Formula	Case	Theory	Remark	d(Zr–O) between the attacked and leaving atoms [angstrom]	Distance of the molecule's bromine atom from the attacked zirconium atom [angstrom]	Distance d(Br–H) between the molecule's Br and the H being transferred [angstrom]	d(O_leaving–H_transferred) [angstrom]
Zr2Al2O7 in non-crystalline form	reaction Zr-O + HBr → Zr-Br + H-O of one molecule with one Zr-O bond, one bond picked for a low TS: Zr–O = 2.03 Å, attacked Zr CN 7 (O), leaving O with 1 Al and 2 Zr, angles to bond 104° and 129°, in the product	r2SCAN+rVV10	a learned potential made the glass; other bonds change too; the molecule falls apart with no barrier; the attacked bond doesn't fully break	2.22	3.13	2.54	1.02